## CdSrS₂O₈ in P3̄m1
r2SCAN+rVV10 results
volume: 14 Å³/atom